DFT results

Q: What does RPBE give for As-for-Si substitution at the (011) twin interface in MnP-type NiSi (area per solute atom of 0.66 nm²) (remark: not checked against measurements)?
A: The E_seg,min (from a substitutional site in bulk NiSi, negative if bound) is -0.06 eV.

Task: estimate the DFT (r2SCAN) result for S substituting for Si at the coincidence interface of Pnma NiSi(010) with Ta-terminated WC-type TaN(0001) (1.42 nm² of interface per solute atom, surface cell ratio 5:19, relative rotation 7.4°, residual TaN strain 3.5% / -3%) (remark: not checked against measurements; an idealized interface, with no sites tried inside the TaN).
Answer: E_seg,min (from a substitutional site in bulk NiSi, negative if bound) -0.84 eV